Calculated properties

Task: estimate the r2SCAN+rVV10 result for Ba2ScP2 (barium scandium phosphide) in Ibam, #72.
Answer: average Ba Bader charge 1.21 e, average Sc Bader charge 1.52 e and average P Bader charge -1.97 e

Task: estimate the r2SCAN result for the La-Pd compound LaPd in Pnma, #62.
Answer: average La Bader charge 1.37 e and average Pd Bader charge -1.37 e

Q: What does r2SCAN+rVV10 give for C22H28N2O2S2 in C2, #5?
A: The average C Bader charge is 0.15 e, the average H Bader charge is 0.04 e, the average O Bader charge is -1.11 e, the average N Bader charge is -1.06 e and the average S Bader charge is -0.06 e.

Task: estimate the r2SCAN+rVV10 result for C6H14Mn2N2O10P2 in P2_1/c, #14.
Answer: average N Bader charge -1.15 e, average H Bader charge 0.12 e, average Mn Bader charge 1.59 e, average C Bader charge 0.77 e, average P Bader charge 3.66 e and average O Bader charge -1.45 e

Task: estimate the r2SCAN+rVV10 result for BaSrZn in P4/nmm.
Answer: average Ba Bader charge 0.71 e, average Sr Bader charge 0.96 e and average Zn Bader charge -1.67 e

Task: estimate the r2SCAN result for the Ti-Cu-Zn compound Ti2Cu4Zn in Immm, #71.
Answer: average Ti Bader charge 1.04 e, average Cu Bader charge -0.33 e and average Zn Bader charge -0.75 e

Q: What does r2SCAN give for the Ti-Ga-Sn compound Ti12Ga3Sn in Pmmm, #47?
A: The average Ti Bader charge is 0.59 e, the average Ga Bader charge is -1.77 e and the average Sn Bader charge is -1.81 e.

Q: What does r2SCAN+rVV10 give for AsBi2PY4 in P2/m, #10?
A: The average Y Bader charge is 1.76 e, the average Bi Bader charge is -1.61 e, the average As Bader charge is -1.88 e and the average P Bader charge is -1.94 e.